DFT results

Crystal, System, Theory, Remark, Result
(21-32) twin boundary in hcp Re, -, r2SCAN, not checked against measurements, "work of separation W_sep to relaxed, clean crystal surfaces 5.96 J/m²; bulk work of separation W_sep for the same planes as the GB 7.46 J/m²"
1L-GeS in the SnS-type phase, "at +4% strain along the armchair axis with the other axis held, in a form with no polar shift, on the polar form's lattice", HSE06 on r²SCAN+rVV10 geometries, not checked against measurements, energy relative to the polar phase 1060.03 meV per 4-atom cell
reaction Ni(cyclo[C(CHCH3)CHCHCHCH])(EtCp)* → Ni(EtCp)* + cyclo[C(CHCH3)CHCHCHCH]* on Ni(111), -, optB88-vdW//rev-vdW-DF2, the same calculation in rev-vdW-DF2 missed its lab check, activation energy (E_a) relative to the adsorbed reactant state 0.21 eV
gaseous MgF(OH), name: fluoro(hydroxo)magnesium, ωB97M-V//ωB97X-D3(BJ), -, positive-ion energy change on relaxing from the neutral's geometry -0.47 eV; energy of the optimised anion relative to the vertically formed anion -0.32 eV